compound, theory, remark, shortest Sc–Si bond length between adsorbate and surface [Å], shortest Sc_ads–Sc_surf distance [Å], shortest Br–Sc bond length between adsorbate and surface [Å], Sc–Br bond distance in the adsorbate [Å]
"ScBr3* on ScSi(010) (Sc/Si termination, cell with c < a < b)", rev-vdW-DF2, the program warned about an electronic state, 2.62, 3.25, 2.72, 2.59